Calculated properties

the ionizing collision of an electron with a free AlF3(C2H4) molecule producing AlF2(C2H4) + F⁺ + 2e was studied in ωB97M-V//ωB97X-D3(BJ) (remark: not checked against measurements), where its thermochemical threshold energy at 0 K equals 23.67 eV.

A Ru atom (bonded to 7 C, and to 4 Mo of the surface) of intact adsorbed (2,4-dimethylpentadienyl)(ethylcyclopentadienyl)ruthenium on clean Mo(110) surface (adsorption density 0.89 nm⁻²) was studied in PBEsol ΔSCF on r2SCAN+rVV10 geometries (remark: not checked against measurements; partly dissociated, with a bond stretched by over 18%; less sure for a transition metal in a compound), where its core-level Ru 3d5/2 binding-energy shift (relative to Ru bonded to 10 C in gaseous Ru(EtCp)(dmpd), after adding the adsorbate-free surface's work function) equals -1.05 eV.

Within r2SCAN+rVV10, the reaction Ru(EtCp)2 → C14H17Ru* + H* (by C-H scission; Ru(EtCp)2 = bis(ethylcyclopentadienyl)ruthenium) at a full inhibitor layer of benzenethiol (bound by PhSH → C6H5* + S* + ½ H2; 1.9 per nm²) on clean Ru(0001) surface (1.57 nm² of surface per supercell) (remark: an unconfirmed saddle; the inhibitors move aside, over an unknown barrier) is found to have a Bader charge of the reacting Ru atom at the transition state of 0.18 e, a Bader charge of the reacting C atom at the transition state of -0.26 e and a Bader charge of the reacting H atom at the transition state of -0.10 e.

HfCl4 adsorbed on clean Cu(110) surface (1.08 nm² of surface per supercell) was studied in rev-vdW-DF2//r2SCAN+rVV10 (remark: this method missed its lab check on desorption), where its molecular adsorption energy (negative if bound) equals -1.79 eV.

Within transition-state theory on r2SCAN+rVV10, the reaction Si-CH3 + H2 → Si-H + CH4 of one molecule with one Si-CH3 bond in hydrogenated amorphous silicon carbon nitride (SiCN:H) with 39 at.% H (model composition Si36N22C28H54) (at one 1.85 Å Si–C linkage selected for a low-energy final state, target Si bonded to 2 N and 2 C, leaving C to 3 H and 1 Si, with Si–C–X angles of 108°, 110° and 114°) (remark: not checked against measurements; the glass is a bond-switching model; other bonds change too; no tunnelling or back reaction) is found to have a log10 of the prefactor in s⁻¹ (including the zero-point term, 25 °C) of 10.3, a log10 of the rate constant in s⁻¹ (once the molecule is beside the bond, 400 °C) of -10.8, a log10 of the rate per bond in s⁻¹ (in equilibrium with the gas at 1 bar, 400 °C) of -15.0, a log10 of the prefactor in s⁻¹ (including the zero-point term, 400 °C) of 10.4, a log10 of the rate constant in s⁻¹ (once the molecule is beside the bond, 900 °C) of -1.9 and a log10 of the rate per bond in s⁻¹ (in equilibrium with the gas at 1 bar, 900 °C) of -5.9.

Within r2SCAN-D4/SMD//B3LYP-D4, the aqueous oxidation of the Si-Si bond of SiF-Si across the dimer of a nine-atom cage cut from Si(100) and capped with H (a cluster model of silicon) by peracetic acid (3 further explicit waters, etchant at 1 mol/L, multistep oxidation) (remark: this method missed its lab check; the change with temperature is unreliable) is found to have a log10 of the Eyring rate per bond in s⁻¹ (80 °C, 1 mol/L of etchant) of 2.7.

Within B2GP-PLYP-D3(BJ)//ωB97X-D3(BJ), the gas-phase dissociative ionization e⁻ + RuCpCl(CO) → RuCp(CO) + Cl⁺ + 2 e⁻ (remark: not checked against measurements) is found to have a thermochemical threshold energy at 0 K of 17.05 eV.

One HF molecule in reduced-density amorphous SiO2 (static, min.-energy site, 1 cell, d(center–nearest atom) = 2.49 Å in pristine glass, min. contact d(H···O) = 1.59 Å) was studied in r2SCAN+rVV10 (remark: the glass is a bond-switching model), where its Bader charge of the molecule equals -0.05 e, its bond length in the molecule equals 0.961 Å, its largest displacement of an atom of the glass equals 0.12 Å and its strain energy of the glass equals 0.10 eV.